Computed values

tetragonal MnV2O4 [I4_1/amd]; r²SCAN-L (remark: not the ground state; doubtful: the cells may differ in a second way, such as a distortion that only some of them made, so their differences needn't come from the stated change); density of states within about 0.4 eV of the Fermi energy 0.634 states/eV per atom
ordered MnSi0.75Ge0.25 [R3]; HSE06 hybrid DFT; density of states within about 0.4 eV of the Fermi energy 0.280 states/eV per atom; spin polarization near the Fermi level -16.51 %; maximum atom-resolved spin moment 2.655 μB
Mo1 Re1 S8 W2 [Imm2]; SG4 (remark: doubtful: the average over energy may be far from the value at the Fermi level itself, and can even change the other way); density of states within about 0.4 eV of the Fermi energy 0.248 states/eV per atom
In5 Pd1 Zr1 [P4/mmm], neutral In interstitial (In_{i}), 28-site supercell; r²SCAN+SOC; density of states within about 0.4 eV of the Fermi energy 0.466 states/eV per atom
V2AuS4 [Imm2]; rSCAN; density of states within about 0.4 eV of the Fermi energy 0.591 states/eV per atom
BaLaMn2S5 [P4/mmm], neutral La vacancy, 36-atom cell; DFT (PBEsol) (remark: not the ground state); density of states within about 0.4 eV of the Fermi energy 0.355 states/eV per atom; spin polarization near the Fermi level 11.18 %; cell spin magnetic moment 32.68 μB; maximum atom-resolved spin moment 3.518 μB
Ti4N [Cmmm], neutral Ti vacancy (15-fold site), 30-atom cell; HSE12s; density of states within about 0.4 eV of the Fermi energy 0.594 states/eV per atom
Ni1 Y2 Zn7 [P-4m2], neutral Zn interstitial (Zn_{i}), 30-site supercell; r²SCAN+rVV10; density of states within about 0.4 eV of the Fermi energy 0.504 states/eV per atom
Au1 Nb2 V1 [P4/mmm]; HSE06 hybrid DFT; density of states within about 0.4 eV of the Fermi energy 0.715 states/eV per atom
Nb4 Ta3 [I4/mmm], W-for-Ta substitution (WTa) (site 1 of 2), substitution level 1/15; r²SCAN+SOC; density of states within about 0.4 eV of the Fermi energy 1.309 states/eV per atom
La3 Ru1 [Pnma], Au-for-Ru substitution (AuRu), substitution level 1/8; AM05; density of states within about 0.4 eV of the Fermi energy 1.172 states/eV per atom
As3 S4 Sc8 Se1 [R-3m], Te-for-S substitution (TeS) (site 1 of 2), substitution level 1/8; MGGAC; density of states within about 0.4 eV of the Fermi energy 0.427 states/eV per atom
Ga1 Pt8 [I4/mmm], Ir-for-Pt substitution (IrPt) (next to 2 Ga and 10 Pt), substitution level 1/24; DFT (PBEsol); density of states within about 0.4 eV of the Fermi energy 0.981 states/eV per atom
Mo3 S7 Te1 V1 [Pm]; r²SCAN+D3(BJ); density of states within about 0.4 eV of the Fermi energy 0.352 states/eV per atom
Ag5 La1 [F-43m], neutral vacancy on the La sublattice (VLa), 24-site supercell; DFT (PBEsol); density of states within about 0.4 eV of the Fermi energy 0.470 states/eV per atom
La3Y5S8 [R-3m], neutral H interstitial, 32-atom cell; HSE06 hybrid DFT; density of states within about 0.4 eV of the Fermi energy 0.391 states/eV per atom